| crystal | system | functional | remark | Arrhenius activation energy of the defect diffusivity (q = +2, 100–400 °C) [eV] |
|---|---|---|---|---|
| O-vacancy defect in a-InGaZnO4 cooled at 3 K ps⁻¹ | mean of the samples | HISS + transition-state theory with r²SCAN prefactors | a learned potential made the glass; not checked against measurements | 1.75 |